| Formula | Symmetry | measured | Method | E_f [eV per atom] |
|---|---|---|---|---|
| VZn2N3 | Cmc21, #36 | - | r2SCAN meta-GGA | -0.6 |
| GaZnBa | P-6m2, #187 | - | r²SCAN+rVV10 | -0.4 |
| Tc2NbAs | Fm-3m, #225 | - | r2SCAN meta-GGA | -0.2 |
| Sr3Ga3Ge2TaO14 | P321, #150 | - | r2SCAN meta-GGA | -2.6 |
| Cu2CeLiP2 | P-3m1, #164 | - | r2SCAN meta-GGA | -0.9 |
| Pb7AlTi8O24 | Cm | - | B3LYP | -2.6 |
| PbMg15B144N16 | R3m, #160 | - | r2SCAN meta-GGA | -0.4 |
| anatase TiO2 | - | formation enthalpy = -939.7 kJ/mol (anatase, 298 K) | r2SCAN meta-GGA | -3.3 |